Computed values

With rev-vdW-DF2, we obtain for BF3/Ir(111) an internal F-B bond length of the adsorbate of 1.32 Å.